Calculated properties

Formula, Symmetry, System, Theory, Remark, Result
intermetallic AlNb2(11-20) slab, "P63/mmc, hexagonal", t_film = 9.3 Å, DFT-PBEsol, -, vacuum work function 4.6 eV
PtNiGeSi, "P21/m, monoclinic", -, DFT-PBEsol, -, E_form -0.6 eV/atom
WTiO4, Cmmm, "(100) surface, 13.3 Å film", DFT-r2SCAN, -, electronic DOS in a window of about ±0.2 eV centered on the Fermi energy 0.474 states/eV per atom
intermetallic ThCoSn, "P-62m, hexagonal", -, DFT-r2SCAN, -, electronic DOS in a window of about ±0.4 eV centered on the Fermi energy 0.464 states/eV per atom
ordered Sn0.5Ge0.25Si0.25(11-20) slab, "R3m, rhombohedral", 6.4 Å film with H-terminated surfaces, DFT-PBEsol, -, ionization energy 4.7 eV
ordered Mg0.5Zn0.5O, "P-6m2, hexagonal", "neutral antisite zinc on the magnesium sublattice, 32 atoms per supercell, pure elements as reference", LAK, doubtful: it includes the strain energy of another functional's geometry, formation enthalpy 2.6 eV
intermetallic FeCoNi(0 1 0) slab, "Imm2, orthorhombic", t_film = 3.5 Å, DFT (LDA), -, vacuum work function 5.1 eV
MgZnSn2O6, R3, -, HSE06@PBE, -, calculated electronic band gap 3.8 eV
ordered In0.5Al0.5Sb, "P3m1, trigonal", -, DFT-r2SCAN, -, calculated lowest direct bandgap 0.839 eV
Ta3CN2(0 1 0) slab, "Ama2, orthorhombic", t_film = 4.5 Å, DFT-PBE, -, electronic DOS in a window of about ±0.2 eV centered on the Fermi energy 0.838 states/eV per atom
ordered Ga0.5Al0.5N(1 0 0) slab, "Pmn21, orthorhombic", t_film = 4.8 Å, DFT-PBE, -, γ_surf 2.0 J m-2
intermetallic LuAu3Al7, "R-3c, rhombohedral", "substitutional lithium on the gold site, 1/12 substitution", DFT-PBE, -, substitution energy E_sub 1.8 eV